## clean Pd(111) surface, C atom (in C2H5Zn; bonded to 3 H and C) of the adsorbed product of the step ZnEt2 → ZnEt* + Et*, adsorbate coverage of 0.95 per nm²
r2SCAN on r2SCAN+rVV10 geometries results
remark: the product may have lower forms
ground-state Bader charge of C: 0.02 e
Bader charge of C with the core hole (hole charge included): -1.09 e
ΔN_Bader of the adsorbate (core-hole state minus ground state, overestimates charge transfer): 0.49

## reaction Cu(acac)2(g) + chd(g) → Cu(s) + Hacac(g) + C6H6(g) + CH3C(CH2)OH(g) + CH2CO(g), Hacac: acetylacetone (enol), acac: acetylacetonate, chd: 1,3-cyclohexadiene
ωB97M(2) with measured sublimation enthalpies results
remark: the same calculation in ωB97M-V missed its lab check
ΔH_rxn(298 K): 0.54 eV

## an O vacancy holding two H in amorphous Ga-Zn oxide (Ga:Zn = 1:1), mean over sites
HISS + transition-state theory with r2SCAN prefactors results
remark: a learned potential made the glass; not checked against measurements
log10 rate constant (s⁻¹) for the lowest-barrier conversion of two metal-bound H into one metal-bound H and a hydroxyl, q = 0, T = 100 °C: -8.3
log10 rate constant (s⁻¹) for the lowest-barrier conversion of two metal-bound H into one metal-bound H and a hydroxyl, q = 0, T = 250 °C: -2.2
log10 rate constant (s⁻¹) for the lowest-barrier conversion of two metal-bound H into one metal-bound H and a hydroxyl, q = 0, T = 400 °C: 1.2

## CoCp(CO)2 adsorbed on bare Ta(110), coverage 0.81 per nm², intact
vdW-DF2 results
remark: the same calculation in r2SCAN+rVV10 missed its lab check
E_ads (negative for stable adsorption): -3.87 eV

## TiSi (space group Pnma, no. 62), decohesion between adjacent (011) planes, FeB-type structure, b < c < a setting, cleaved across a 0.62 Å interplanar gap, Si-terminated on both faces
r2SCAN results
remark: r2SCAN probably overstates the clean faces' magnetism
rigid-body separation energy E_sep at a crack opening of 1.05 Å: 2.751 J/m2
rigid-body separation energy E_sep at a crack opening of 1.4 Å: 3.519 J/m2
rigid-body separation energy E_sep at a crack opening of 1.9 Å: 4.077 J/m2
rigid-body separation energy E_sep at a crack opening of 2.6 Å: 4.315 J/m2
rigid-body separation energy E_sep at a crack opening of 3.6 Å: 4.445 J/m2
rigid separation energy in the large-separation limit: 4.508 J/m2

## non-crystalline ZnSnO3, reaction Zn-O + H2O → Zn-OH + H-O of one molecule with one Zn-O bond, at a representative 2.06 Å Zn–O bond, with the attacked Zn coordinated by 5 O, and the leaving O by 2 Sn and 2 Zn at 104°, 109° and 110° to that bond
r2SCAN on r2SCAN+rVV10 geometries results
remark: the same calculation in r2SCAN+rVV10 missed its lab check on reaction energies; a learned potential made the glass; other bonds change too; the search is unsure in glasses with a metal; the energy may include a settling of the glass
ΔE_rxn (vs. free molecule + empty glass, negative = favourable): 1.23 eV

## aqueous cleavage of the Si-H bond of Si-H at a corner of a ten-atom cage cut from silicon and capped with H, as on a (111) face (a cluster model of silicon) by NH2O⁻, 3 additional explicit water molecules, 1 M etchant, associative mechanism
r2SCAN-D4/SMD//B3LYP-D4 results
remark: this method missed its lab check
Gibbs energy ΔG of the post-reactive complex relative to the reactants at infinite separation (25 °C): 2.8 kJ mol⁻¹

## α-Al2O3, Ni-for-Al substitution, spin magnetic moments of 0 and 1 μB in charge states +1 and 0, respectively
HSE06 results
remark: such values missed their lab check
reorganisation energy λ for q = +1, starting at the q = 0 equilibrium geometry: 1.13 eV
S (q = +1, from the q = 0 geometry): 15
effective phonon energy ħΩ in charge state +1, along the +1/0 configuration coordinate: 67 meV
reorganisation energy λ for q = 0, starting at the q = +1 equilibrium geometry: 1.22 eV
S (q = 0, from the q = +1 geometry): 16
effective phonon energy ħΩ in charge state 0, along the +1/0 configuration coordinate: 68 meV